First-principles data

* a-Al2O3/a-InGaZnO4 stack, O atom (bonded to 3 Al at 1.77 to 1.87 Å; 4.3 Å from the defect's centre; 4.6 Å into the amorphous Al2O3 from the interface) at an O vacancy (charge 0; 0.4 Å into the amorphous Al2O3 from the interface) in a stack: HSE06 ΔSCF (remark: atoms' shifts narrowly missed their lab check; one small model of the interface; includes a wider rearrangement of the stack) O 1s core-level shift relative to the same atom in the defect-free structure -0.11 eV
* amorphous In-Ga-Zn oxide (In:Ga:Zn = 1:3:6), O atom (neighbours Zn at 1.87 Å (which has 4 O), In at 2.05 Å (5 O), In at 2.07 Å (6 O); 2.4 Å from the defect) at interstitial H (charge -1; as H on metal; nearest metals Ga at 1.6 Å, Zn at 2.1 Å, In at 2.7 Å, Zn at 3.2 Å and Ga at 3.3 Å): r²SCAN ΔSCF (remark: not checked against measurements; a learned potential made the glass; usually not the lowest form at this charge; includes a lasting rearrangement of the glass; without the cell's charged background, about 0.2 eV higher per unit of positive charge) O 1s core-level binding energy shift relative to the O average in the defect-free film -0.82 eV
* p(2×2) asymmetric-dimer reconstruction of clean Si(100), O atom (bonded to C and Si; one of 3 alike) of intact adsorbed Si(OEt)4, adsorbed at an areal density of 0.85/nm²: r²SCAN ΔSCF on r²SCAN+rVV10 geometries (remark: not checked against measurements; at best metastable, as a reacted form is lower) shift in oxygen 1s binding energy from that of oxygen bonded to carbon and silicon in tetraethoxysilane vapour 0.54 eV, initial-state part of the O 1s shift (relative to O bonded to C and Si in gaseous Si(OEt)4) 1.79 eV, final-state (screening) part of the O 1s shift (relative to O bonded to C and Si in gaseous Si(OEt)4) -1.25 eV
* amorphous HfO2 on amorphous Al2O3, O atom (bonded to 2 Hf at 1.93 to 1.95 Å with an angle of 149°; 5.7 Å from the defect's centre; 4.8 Å into the amorphous HfO2 from the interface) at an O vacancy (charge 0; 1.7 Å into the amorphous HfO2 from the interface) in a stack: PBEsol ΔSCF on HSE06 geometries (remark: atoms' shifts narrowly missed their lab check; one small model of the interface) O 1s chemical shift from the average binding energy in the bulk-like region of the amorphous HfO2 in the absence of the defect -0.38 eV, initial-state component of the O 1s binding-energy shift, referenced to the average peak position inside the pristine a-HfO2 -0.39 eV, screening contribution to the O 1s binding-energy shift with respect to the average inside the a-HfO2 without the defect 0.01 eV
* a-ZrO2/a-SiO2 stack, O atom (bonded to 1 Si at 1.59 Å and 1 Zr at 2.07 Å with an angle of 127°; 0.5 Å into the amorphous ZrO2 from the interface) in a stack: PBEsol ΔSCF on HSE06 geometries (remark: atoms' shifts narrowly missed their lab check; one small model of the interface) O 1s binding energy shift relative to the average inside the amorphous ZrO2 0.23 eV, initial-state contribution to the O 1s core-level shift relative to the mean line inside the amorphous ZrO2 -0.52 eV, O 1s binding-energy shift due to final-state effects (reference: average line inside the amorphous ZrO2 film) 0.75 eV
* amorphous In-Ga mixed oxide with a molar In-to-Ga ratio of 2:1, O atom (neighbours Ga at 1.91 Å (which has 4 O), Ga at 1.97 Å (5 O), In at 2.23 Å (5 O), In at 2.26 Å (5 O); 2.9 Å from the defect) at an O vacancy (charge +2; the missing O was bonded to 2 In and 1 Ga; nearest metals Ga at 1.8 Å, In at 2.5 Å, In at 2.6 Å, In at 2.9 Å and In at 3.4 Å): LAK ΔSCF on r²SCAN geometries (remark: not checked against measurements; a learned potential made the glass; includes a lasting rearrangement of the glass; without the cell's charged background, about 0.2 eV higher per unit of positive charge) O 1s core-level binding energy shift relative to the O average in the defect-free film 0.39 eV
* HfO2 on GaN(0001), O atom (bonded to 1 Ga at 1.90 Å and 3 Hf at 2.10 to 2.49 Å; 0.9 Å into the amorphous HfO2 from the interface at the Ga face (0001) of GaN) in a stack: PBEsol ΔSCF on HSE06 geometries (remark: atoms' shifts narrowly missed their lab check; one small model of the interface) O 1s binding energy shift relative to the average inside the amorphous HfO2 0.40 eV, initial-state contribution to the O 1s core-level shift relative to the mean line inside the amorphous HfO2 0.50 eV, O 1s binding-energy shift due to final-state effects (reference: average line inside the amorphous HfO2 film) -0.10 eV
* bare Pnma-NiSi(010) (shortest cell edge along b), O atom (bonded to C, and to Si of the surface; accepting an H bond from O) of intact adsorbed hexafluoroacetylacetone (enol), adsorbed at an areal density of 0.89/nm²: PBEsol ΔSCF on r²SCAN+rVV10 geometries (remark: not checked against measurements; the thin slab distorts; the surface is metastable, as it has a lower form) core-level O 1s binding-energy shift (relative to O bonded to C in gaseous Hhfac, after adding the adsorbate-free surface's work function) -1.79 eV
* amorphous In-Ga-Zn oxide (In:Ga:Zn = 3:1:2), O atom (of a hydroxyl; neighbours Ga at 1.94 Å (which has 5 O), In at 2.26 Å (7 O); H at 0.975 Å; 0.97 Å from the defect) at interstitial H (charge -1; as a hydroxyl; nearest metals Ga at 2.4 Å, In at 2.6 Å, Zn at 2.7 Å, In at 2.7 Å and In at 2.9 Å): HSE06 ΔSCF on r²SCAN geometries (remark: a learned potential made the glass; metals trap two of the electrons, and in HSE06 such forms are almost never as stable as charge +1; includes a lasting rearrangement of the glass; without the cell's charged background, about 0.2 eV higher per unit of positive charge) O 1s core-level binding energy shift relative to the O average in the defect-free film 1.42 eV
* monoclinic ZrO2 in P21/c, vacancy of Zr next to interstitial H, charge -3, atom: O with 1 H at 0.99 Å and 2 Zr at 2.09 to 2.18 Å, 1.0 Å from the defect: PBEsol ΔSCF on r²SCAN geometries (remark: such values missed their lab check) oxygen 1s core-electron binding energy minus its value at the same site in the defect-free lattice 0.51 eV, O 1s core-level binding energy shift relative to the average over O sites in the perfect crystal 0.28 eV
* amorphous In-Ga mixed oxide with a molar In-to-Ga ratio of 3:1, O atom (neighbours Ga at 1.86 Å (which has 4 O), In at 2.11 Å (5 O), In at 2.12 Å (6 O); 3.4 Å from the defect) at an O vacancy holding one H (charge -1; as H on metal; the missing O was bonded to 3 In and 1 Ga; nearest metals Ga at 1.6 Å, In at 2.3 Å, In at 2.6 Å, In at 3.0 Å and In at 3.6 Å): HSE06 ΔSCF on r²SCAN geometries (remark: not checked against measurements; a learned potential made the glass; it may ionize in a larger cell; metals trap two of the electrons, and in HSE06 such forms are almost never as stable as charge +1; without the cell's charged background, about 0.2 eV higher per unit of positive charge) O 1s core-level binding energy shift relative to the O average in the defect-free film 0.09 eV
* bare AlN(10-10), O atom (bonded to H and C, and to Al of the surface) of intact adsorbed EtOH, coverage 1.08 per nm²: HSE06 ΔSCF on r²SCAN+rVV10 geometries (remark: not checked against measurements; at best metastable, as a reacted form is lower) core-level O 1s binding-energy shift (relative to O bonded to H and C in gaseous EtOH) 0.88 eV
* orthorhombic Hf0.5Zr0.5O2(100) on amorphous SiO2, O atom (bonded to 2 Hf at 2.11 to 2.23 Å and 2 Zr at 2.13 to 2.22 Å; 2.4 Å from the defect's centre; 5.0 Å into the orthorhombic Hf0.5Zr0.5O2 from the interface) at an O vacancy (charge -2; 5.7 Å into the orthorhombic Hf0.5Zr0.5O2 from the interface) in a stack: PBEsol ΔSCF on HSE06 geometries (remark: atoms' shifts narrowly missed their lab check; one small model of the interface; the alloy is an ordered stand-in) O 1s core-level shift relative to the same atom in the defect-free structure -0.18 eV, initial-state term of ΔEB(O 1s) relative to the same atom in the defect-free model -0.12 eV, screening part of the defect-induced O 1s core-level shift (same atom, with vs. without the defect) -0.06 eV
* HfO2/SiO2 gate stack on Si0.75Ge0.25(001) biaxially strained to Si, O atom (bonded to 2 Si at 1.61 to 1.68 Å with an angle of 139°; 1.6 Å from the defect's centre; 0.2 Å into the Si0.75Ge0.25 from the Si0.75Ge0.25/SiO2 interface at the channel's upper face) at a Si dangling bond (backed by one Ge, one O and one Si) (charge +1; 0.9 Å into the Si0.75Ge0.25 from the Si0.75Ge0.25/SiO2 interface at the channel's upper face) in a stack: HSE06 ΔSCF (remark: atoms' shifts narrowly missed their lab check; one small model of the interface; the alloy is an ordered stand-in) O 1s core-level shift relative to the same atom in the defect-free structure 0.66 eV
* low-cristobalite SiO2 (101) facet terminated by single silanols at 4.9/nm², O atom (in C3H7AlO; bonded to C and Al; accepting an H bond from O) of the adsorbed product of the step O-AlMe(OiPr)* + H → O-Al(OiPr)* + CH4 (earlier: AlMe2(OiPr) monomer binds at O-H and loses Me as CH4), adsorbed at an areal density of 0.61/nm²: PBEsol ΔSCF on r²SCAN+rVV10 geometries (remark: not checked against measurements; the product may have lower forms) ΔBE(O 1s) vs. O bonded to C and Al in AlMe2(OiPr)(g) -0.02 eV
* a-InGaZnO4 obtained at a quenching rate of 3 K ps⁻¹, O atom (neighbours Ga at 1.94 Å (which has 5 O), Zn at 2.06 Å (4 O), In at 2.25 Å (5 O), In at 2.31 Å (5 O); 2.73 Å from the defect) at an O vacancy holding one H (charge +1; as H on metal; the missing O was bonded to 3 In and 1 Zn; nearest metals Zn at 2.0 Å, In at 2.0 Å, In at 2.7 Å, In at 3.1 Å and Ga at 3.3 Å): r²SCAN ΔSCF (remark: not checked against measurements; a learned potential made the glass; without the cell's charged background, about 0.2 eV higher per unit of positive charge) O 1s core-level binding energy shift relative to the O average in the defect-free film 0.17 eV